Calculated properties

We ran r2SCAN+rVV10 on CaY2Se2S2(10-1) [P2/m] (terminated by half a layer of YS2, with Se beneath, from the bulk band edges) and found that its ionisation energy is 6.20 eV.